Calculated properties

[PBEsol] LaSrAsS [R3m, no. 160]: Debye temperature from elastic wave velocities = 294.4 K
[LDA] La2Cu3Si [P63/mmc], neutral Cu vacancy, 36-atom cell: D(E) averaged from about 0.4 eV below to about 0.4 eV above EF = 0.466 states/eV per atom
[r2SCAN] Sr4MgIn3 [R-3m]: a-axis lattice constant = 5.769 Å, cell parameter along the c axis = 28.28 Å, volumetric mass density = 4.396 g/cm³, average distance from each atom to its closest neighbor = 3.491 Å, Sr–neighbour distance averaged over the 8 closest atoms = 3.535 Å
[PBEsol] Sn2Li4S5O [Cm, no. 8]: O–neighbour distance averaged over the 4 closest atoms = 2.115 Å, S–neighbour distance averaged over the 4 closest atoms = 2.414 Å
[r²SCAN+D3(BJ)] Bi2ZnF8 (0 1 0) [C2/m, no. 12], d_slab = 11.0 Å: surface energy γ = 0.53 J/m2
[PET-OMAD-S (machine-learned potential)] ordered Ga0.4Al0.6As [Cm, no. 8]: ΔEf = -0.38 eV/atom
[PBEsol] Au5AgPd3Mn2 [Cm, no. 8]: net spin moment = 0.77 μB per atom
[r2SCAN] Ir3RhAl4 [I4/mmm], (100) surface, 6.3 Å film: average distance from each atom to its closest neighbor = 2.550 Å, separation of the film's two opposite outermost atomic planes = 4.391 Å, smallest interatomic separation = 2.511 Å
[r2SCAN] SrCl4 (1 0 0) [P-1, no. 2], d_slab = 5.1 Å: calculated band gap Eg = 2.94 eV
[PBEsol] PbFAt, nanosheet: IP = 5.87 eV
[BEEF-vdW] MnCa2N3 (0 0 1) [P-1, no. 2], d_slab = 17.3 Å (remark: doubtful): work function = 3.25 eV
[PET-MAD-S 1.6 (machine-learned potential)] GaY4N3 [P63/mmc, no. 194], neutral native N interstitial, 48-atom cell, chemical potentials of the pure elements: defect formation enthalpy ΔHf = -0.31 eV
[LDA] Mg4NiB15 [Cm], close pair: calculated gap between the highest occupied and lowest unoccupied levels = 0.000 eV
[HISS] VAlO3 [P21/m], (100) surface, 4.9 Å film (remark: not the ground state): IP = 6.95 eV
[HSE06] KAg3ZrSe4 [P-43m]: ΔEf = -0.90 eV/atom
[SCAN+rVV10] FeAs4 [C2/m, no. 12], Se-on-As substitution (next to 3 As and 1 Fe), 1-in-24 replacement (remark: doubtful: it includes the strain energy of another functional's geometry): energy of substitution = 0.82 eV
[TASK] Cr2As [P4/nmm]: calculated band gap Eg = 0.00 eV
[r2SCAN] ZnPt6La2, (0001)-oriented film, roughly 12 angstroms thick, using the ordered phase's crystallographic axes, outermost platinum atoms replaced by palladium: calculated band gap Eg = 0.00 eV
[rSCAN] AlScLa2O6 [R-3, no. 148] (remark: doubtful: it includes the strain energy of another functional's geometry): E_mix (ref. LaAlO3 and LaScO3, both R-3c) = 7.864 meV per atom
[r2SCAN] CuY2Ca [P4/mmm, no. 123], neutral missing Cu atom, 32-atom cell, chemical potentials of the pure elements: defect formation enthalpy ΔHf = 1.22 eV
[PBEsol] In2AuBaSi [I4mm, no. 107], neutral missing Ba atom, 25-atom host supercell: D(E) averaged from about 0.4 eV below to about 0.4 eV above EF = 0.395 states/eV per atom
[PBEsol] MnGdCsSe3 [Cmcm, no. 63], Sb-on-Se substitution (next to 2 Mn), 1-in-18 replacement (remark: not the ground state): a-axis lattice constant = 4.170 Å, lattice parameter b = 15.95 Å, cell parameter along the c axis = 11.03 Å, average bond length at the dopant site (2 nearest neighbors) = 2.661 Å, relative change in mean atomic volume = 1.409 %
[PBEsol] CoIrLa6 (10-10) [R-3, no. 148], d_slab = 7.8 Å: D(E) averaged from about 0.2 eV below to about 0.2 eV above EF = 1.311 states/eV per atom
[r²SCAN+rVV10] ordered Sn0.25Ge0.1875Si0.5625 [Pm, no. 6], neutral native Ge interstitial, 32-atom cell, chemical potentials of the pure elements (remark: doubtful): defect formation enthalpy ΔHf = 3.40 eV
[r2SCAN] PtSn2HfSe8, nanosheet: electron affinity χ = 4.91 eV
[HISS] SrSbS2I (1 1 0) [P21/m, no. 11], d_slab = 8.4 Å: electron affinity χ = 3.64 eV
[DD-RSH-CAM] ordered Cd0.5Zn0.5In2O4 [C2/m, no. 12], neutral missing O atom (next to 3 In and 1 Zn), 28-atom host supercell: calculated largest eigenvalue gap in the neighborhood of the Fermi level = 1.708 eV, calculated gap between the highest occupied and lowest unoccupied levels = 1.708 eV
[HSE06] GaPdNb (1 1 0) [I4mm, no. 107], d_slab = 8.2 Å: calculated band gap Eg = 0.00 eV
[r²SCAN+D3(BJ)] AlGa2PAs2 (0 1 0) [Imm2, no. 44], d_slab = 7.9 Å: IP = 5.48 eV
[MACE-MPA-0 (machine-learned potential)] Sn2PbBaO6 [Pmm2, no. 25], neutral native Ba interstitial, 40-atom cell, chemical potentials of the pure elements: defect formation enthalpy ΔHf = 3.15 eV
[PET-OMAD-S (machine-learned potential)] SnCdO2 (1 1 0) [P21/m, no. 11], d_slab = 8.3 Å: surface energy γ = 0.40 J/m2
[HSE06] Al3PdCa3Ge2 (10-10) [P-62m, no. 189], d_slab = 6.0 Å: calculated band gap Eg = 0.00 eV